DFT (r2SCAN) predicts that the (100) face of orthorhombic ordered InP0.2As0.8 in Imm2, no. 44 (8.5 Å thick layer) has an EA of 3.96 eV.